First-principles data

Crystal & Space group & Theory & Result \\
\hline
BaLaGaO4 & P212121 & r2SCAN & shear modulus μ 49.1 GPa; elastic modulus 128 GPa; Poisson's ratio 0.30; ρ 6.33 g/cm³; hydrostatic bulk modulus 106 GPa; universal elastic anisotropy index 0.34 \\
Ag₄Ca₂Sr & #71 & r2SCAN & intraband plasma frequency 4.30 eV; √⟨v_F²⟩ 6.59 ×10⁵ m/s; resistivity–mean free path product (ρλ) 19.0 ×10⁻¹⁶ Ω m²; minimum unscreened plasma frequency 3.56 eV; largest principal value of ω_p 4.87 eV; ρ_0λ along the best axis 15.1 ×10⁻¹⁶ Ω m² \\
MnZnTl₂F₆ & #225 & r²SCAN+U & mean atoms-in-molecules (AIM) charge on Tl 0.88 e; mean atoms-in-molecules (AIM) charge on Zn 1.51 e; mean atoms-in-molecules (AIM) charge on Mn 1.65 e; mean atoms-in-molecules (AIM) charge on F -0.82 e \\
GaTi₆N & #148 & r2SCAN & incompressibility 137 GPa \\
MnYGeO₅ & #2 & r²SCAN+U & T_N 23 K; T_ord (mean field) 45 K; Curie–Weiss temperature 37 K; magnon band width 11 meV; spin-wave velocity along the fastest direction 0.89 km s⁻¹; minimum spin-wave velocity 0.35 km s⁻¹ \\
Ni₄NbP₁₆ & #15 & r2SCAN & shortest P–P bond length 2.20 Å; closest Ni–P contact distance 2.22 Å; closest Nb–P contact distance 2.53 Å \\
NiLaSi₃ & #65 & r2SCAN & cell volume per atom 17.9 Å^3/atom \\
LuNbO4 & C2/m & r2SCAN & elastic stiffness constant C11 248 GPa; elastic stiffness constant C12 116 GPa; elastic stiffness constant C13 98.2 GPa; elastic stiffness constant C22 242 GPa; elastic stiffness constant C23 82.7 GPa; elastic stiffness constant C33 291 GPa \\
MnGe₅Cl₁₂ & #12 & r²SCAN+U+rVV10 & cell volume per atom 24.9 Å^3/atom \\
Zr₂YF₁₁ & #72 & HSE06 & calculated smallest direct gap 8.25 eV; calculated band gap with SOC 8.20 eV \\
In₂Nb₅ & #12 & r2SCAN & intraband plasma frequency 2.77 eV; √⟨v_F²⟩ 2.46 ×10⁵ m/s; resistivity–mean free path product (ρλ) 17.2 ×10⁻¹⁶ Ω m²; minimum unscreened plasma frequency 2.25 eV; largest principal value of ω_p 3.30 eV; ρ_0λ along the best axis 12.8 ×10⁻¹⁶ Ω m² \\
Sc₆P₂Se₃S & #12 & r2SCAN & wavelength at the reflectance minimum 550 nm; reflectance at the local minimum of the reflection spectrum 20 % \\